Calculated properties

Crystal & Space group & Case & Theory & Remark & Result \\
\hline
CaAlCl5 & #15 & - & PBEsol & - & V/N 24.4 Å³ per atom \\
L21 MnCu2Sb & - & - & WC & - & net spin moment 0.97 μ_B/atom \\
trirutile magnesium tantalate & - & -1.5% uniaxial strain along [110] & PBEsol & - & electron effective mass 1.37 m₀ \\
L12 Ni3Sn & Pm-3m & -0.5% biaxial strain in the (001) plane & SevenNet-l3i5 (machine-learned potential) & - & elastic strain energy 0.386 meV/atom; average in-plane stress (σ_xx + σ_yy)/2 (tensile > 0) -0.960 GPa \\
Ru3AlCo3 & #160 & -1.2% uniaxial strain along [0001] & r2SCAN & not the ground state; doubtful & elastic strain energy 2.273 meV/atom; longitudinal stress in uniaxial tension (+) or compression (−) -4.422 GPa \\
Fe9Co2Ni & #123 & - & PBEsol & - & elastic tensor component C13 173.5 GPa; elastic tensor component C33 302.9 GPa; elastic tensor component C44 142.6 GPa; maximum local spin moment 2.609 μB; Poisson's ratio ν_H in the Hill approximation 0.295; aggregate compressional wave velocity V_P 6.347 km/s \\
TiWPt2Al4 & #25 & - & EAM (force field) & - & G_VRH 31.70 GPa; E_VRH 87.48 GPa; Poisson's ratio ν_H in the Hill approximation 0.380; aggregate compressional wave velocity V_P 4.197 km/s; transverse sound velocity v_t of the polycrystalline aggregate 1.847 km/s; Debye temperature (elastic) 244.8 K \\
C6H6BFO2 & #14 & -1% biaxial strain in the (010) plane & HSE06+D3 & - & computed minimum vertical band gap 5.022 eV; hole eff. mass (directional harmonic avg.) 3.395 m₀; elastic strain energy 0.542 meV/atom; average in-plane stress (σ_xx + σ_yy)/2 (tensile > 0) -0.397 GPa \\
Sr4In3AuN4 & #107 & -0.75% biaxial strain in the (001) plane & MACE-MPA-0 (machine-learned potential) & - & V/N 20.4 Å³ per atom \\
InAlS3 & R3c & - & WC & - & V/N 19.3 Å³ per atom \\
La9Co2Sn3 & #164 & - & r2SCAN & - & formation energy per atom -0.51 eV/atom \\
FeCo7 & #47 & - & PBEsol & - & density of states within about 0.2 eV of the Fermi energy 1.048 states/eV per atom; spin polarisation near the Fermi level -67.14 %; maximum local spin moment 2.469 μB; relative energy vs. the Fm-3m polymorph 4.87 meV/atom \\
Ba2Cu2Cd2S5 & #12 & - & SevenNet-0 (machine-learned potential) & - & G_VRH 17.08 GPa; E_VRH 44.59 GPa; Poisson's ratio ν_H in the Hill approximation 0.306; aggregate compressional wave velocity V_P 3.489 km/s; transverse sound velocity v_t of the polycrystalline aggregate 1.846 km/s; Debye temperature (elastic) 213.8 K \\
Sc3SnO2 & #194 & on the lattice of Sc3SnN2 & r2SCAN & - & B_0 119 GPa \\
Pd4Cd3Al & #139 & - & r2SCAN & doubtful & B_0 121 GPa \\
Nb3Pt2 & #194 & - & HISS & - & computed E_g 0.00 eV \\
ordered In0.2Al0.8Sb0.8As0.2 & #82 & - & PET-OMAD-S+D3(BJ) (machine-learned potential) & - & lowest zone-center optical phonon frequency (negative if imaginary) 61.03 cm-1 \\
C18H10Te4 & #2 & at 1.5 GPa & rVV10 & - & computed E_g 0.00 eV \\
C3H7NO2 & #2 & at 1 GPa & r2SCAN+D3(BJ) & - & computed minimum vertical band gap 6.489 eV \\
fluorite-type PtSn2 & #225 & - & r2SCAN+SOC & - & computed E_g 0.00 eV \\
CdSn2S3 & #139 & I4mm order & rev-vdW-DF2 & - & computed E_g 0.00 eV \\
Pd2Pb & #194 & - & AM05 & - & density of states within about 0.2 eV of the Fermi energy 0.482 states/eV per atom \\
Ta2Ru4CoNi & #123 & - & vdW-DF2 & - & computed E_g 0.00 eV \\
C2H9N4Te4P & #9 & - & PET-OMat-S+D3(BJ) (machine-learned potential) & without LO-TO splitting & highest Γ-point phonon frequency 3437 cm-1 \\
ZrPtGe & #62 & -0.5% biaxial strain in the (001) plane & PBEsol & - & density of states within about 0.4 eV of the Fermi energy 0.283 states/eV per atom; elastic strain energy 0.943 meV/atom; average in-plane stress (σ_xx + σ_yy)/2 (tensile > 0) -1.614 GPa \\
Mg2PtPd3 & #65 & +2.25% biaxial strain in the (001) plane & LDA & - & density of states within about 0.2 eV of the Fermi energy 0.428 states/eV per atom \\
MgScCuZn & #215 & - & r2SCAN & - & V/N 17.0 Å³ per atom \\
Y6IrO12 & #148 & +3% uniaxial strain along [0001] & r2SCAN & doubtful & hole eff. mass (directional harmonic avg.) 3.692 m₀ \\
ordered Mg0.5Cd0.5Cu2P2 & #12 & - & MACE-MPA-0 (machine-learned potential) & - & G_VRH 18.59 GPa; E_VRH 51.84 GPa; Poisson's ratio ν_H in the Hill approximation 0.394; aggregate compressional wave velocity V_P 4.531 km/s; transverse sound velocity v_t of the polycrystalline aggregate 1.892 km/s; Debye temperature (elastic) 250.5 K \\
In3Al3Sb2As4 & P3m1 & - & r2SCAN & - & V/N 27.8 Å³ per atom \\
ordered Mg0.25Cd0.75S0.5Te0.25Se0.25 & #6 & - & LDA & - & hole eff. mass (directional harmonic avg.) 0.270 m₀ \\
Pb5CdSeTe5 & P3m1 & -0.8% biaxial strain in the (0001) plane & HSE06 & - & electron effective mass 0.20 m₀ \\